Within r2SCAN+rVV10, ZrRuP (space group Pnma) is found to have a mass per unit volume of 8.15 g/cm^3, an E_hull (compound itself excluded from the hull) of -148 meV/atom, an energy of cohesion of 6.64 eV per atom and a DOS at the Fermi level of 0.60 per eV per atom.

Fe4HgMg3P16O48 (space group P2, #3) was studied in r2SCAN+U, where its mass per unit volume equals 3.32 g/cm^3 and its E_hull (compound itself excluded from the hull) equals 12 meV/atom.

MoErC2 (space group Pnma, #62) was studied in r2SCAN, where its mass per unit volume equals 9.39 g/cm^3, its E_hull (compound itself excluded from the hull) equals 21 meV/atom and its DOS at the Fermi level equals 0.35 per eV per atom.

Within r2SCAN, NbHfSb (space group I4/mmm, #139) is found to have a mass per unit volume of 10.42 g/cm^3, an E_hull (compound itself excluded from the hull) of -12 meV/atom, an energy of cohesion of 5.60 eV per atom and a DOS at the Fermi level of 0.51 per eV per atom.

AuScLa (space group P4/nmm, #129) was studied in r2SCAN+rVV10, where its mass per unit volume equals 8.07 g/cm^3, its E_hull (compound itself excluded from the hull) equals -10 meV/atom, its energy of cohesion equals 4.75 eV per atom and its DOS at the Fermi level equals 0.86 per eV per atom.

BiSn3Pr2 (space group Cmmm, #65) was studied in r2SCAN, where its mass per unit volume equals 7.84 g/cm^3, its E_hull (compound itself excluded from the hull) equals 39 meV/atom and its DOS at the Fermi level equals 0.34 per eV per atom.

Within r2SCAN, Pd8InAl2 (space group C2/m) is found to have a mass per unit volume of 10.21 g/cm^3, an E_hull (compound itself excluded from the hull) of 29 meV/atom, an energy of cohesion of 4.47 eV per atom and a DOS at the Fermi level of 0.35 per eV per atom.

Hf2Se3 (space group Cc, #9) was studied in r2SCAN+rVV10, where its mass per unit volume equals 8.88 g/cm^3, its E_hull (compound itself excluded from the hull) equals 15 meV/atom, its energy of cohesion equals 5.76 eV per atom and its DOS at the Fermi level equals 0.42 per eV per atom.

Within r2SCAN, hercynite (Al2FeO4) is found to have a mass per unit volume of 4.29 g/cm^3, an E_hull (compound itself excluded from the hull) of 49 meV/atom and an energy of cohesion of 6.04 eV per atom. Experiment gives Al2FeO4 (Fd-3m) a density of 4.2 g/cm³ (spinel (hercynite)).

Within r2SCAN, La2BaO2 (space group P-3m1, #164) is found to have a mass per unit volume of 6.16 g/cm^3, an E_hull (compound itself excluded from the hull) of 239 meV/atom, an energy of cohesion of 5.33 eV per atom and a DOS at the Fermi level of 0.39 per eV per atom.

TlAu4Sc5 (space group R-3m, #166) was studied in r2SCAN, where its mass per unit volume equals 10.07 g/cm^3, its E_hull (compound itself excluded from the hull) equals 13 meV/atom, its energy of cohesion equals 4.32 eV per atom and its DOS at the Fermi level equals 0.58 per eV per atom.

Within r2SCAN, Sn12ZnAg3Hf20 (space group P-31m, #162) is found to have a mass per unit volume of 11.91 g/cm^3, an E_hull (compound itself excluded from the hull) of 20 meV/atom, an energy of cohesion of 5.31 eV per atom and a DOS at the Fermi level of 0.58 per eV per atom.

Zr2Ni3Ga5 (space group Ibam) was studied in r2SCAN, where its mass per unit volume equals 7.80 g/cm^3, its E_hull (compound itself excluded from the hull) equals 54 meV/atom, its energy of cohesion equals 4.49 eV per atom and its DOS at the Fermi level equals 0.48 per eV per atom.

Within r2SCAN, Ca4B6O13 (space group I-43m, #217) is found to have a mass per unit volume of 2.93 g/cm^3, an E_hull (compound itself excluded from the hull) of 108 meV/atom and an energy of cohesion of 6.43 eV per atom.

hR24-WB3 (space group R-3m, #166) was studied in r2SCAN, where its mass per unit volume equals 9.82 g/cm^3, its E_hull (compound itself excluded from the hull) equals -23 meV/atom, its energy of cohesion equals 6.95 eV per atom and its DOS at the Fermi level equals 0.09 per eV per atom.

ZnPt3Tb4 (space group Pm, #6) was studied in r2SCAN, where its mass per unit volume equals 11.92 g/cm^3, its E_hull (compound itself excluded from the hull) equals -5 meV/atom and its DOS at the Fermi level equals 0.61 per eV per atom.

CsI5 (space group Cmcm, #63) was studied in r2SCAN+rVV10, where its mass per unit volume equals 4.59 g/cm^3, its E_hull (compound itself excluded from the hull) equals 35 meV/atom and its energy of cohesion equals 1.95 eV per atom.

Within r2SCAN, pretulite (ScPO4) is found to have a mass per unit volume of 3.70 g/cm^3, an E_hull (compound itself excluded from the hull) of -151 meV/atom and an energy of cohesion of 6.28 eV per atom. Experimentally, it has a density of 3.7 g/cm³ (tetragonal).

rutile-type OsO2 was studied in r2SCAN, where its mass per unit volume equals 11.59 g/cm^3, its E_hull (compound itself excluded from the hull) equals -33 meV/atom, its energy of cohesion equals 5.65 eV per atom and its DOS at the Fermi level equals 0.35 per eV per atom. In the lab, it shows a density of 11.4 g/cm³ (rutile) and a cohesive energy of 5.47 eV per atom (heats of formation).

AlY4Se2 (space group I4/mmm, #139) was studied in r2SCAN, where its mass per unit volume equals 4.92 g/cm^3, its E_hull (compound itself excluded from the hull) equals 98 meV/atom, its energy of cohesion equals 4.81 eV per atom and its DOS at the Fermi level equals 0.23 per eV per atom.

In2GeTe (space group I-42d, #122) was studied in r2SCAN+rVV10, where its mass per unit volume equals 5.53 g/cm^3, its E_hull (compound itself excluded from the hull) equals 4 meV/atom and its energy of cohesion equals 3.17 eV per atom.

Within r2SCAN, Sr3BO3P (space group P63/mmc, #194) is found to have a mass per unit volume of 3.83 g/cm^3, an E_hull (compound itself excluded from the hull) of -44 meV/atom and an energy of cohesion of 5.51 eV per atom.

Within r2SCAN, Ir6Zr2B (space group Fm-3m, #225) is found to have a mass per unit volume of 17.01 g/cm^3, an E_hull (compound itself excluded from the hull) of -131 meV/atom, an energy of cohesion of 7.59 eV per atom and a DOS at the Fermi level of 0.36 per eV per atom.

Hf3SiO8 (space group I-42m, #121) was studied in r2SCAN, where its mass per unit volume equals 9.10 g/cm^3, its E_hull (compound itself excluded from the hull) equals 60 meV/atom and its energy of cohesion equals 7.46 eV per atom.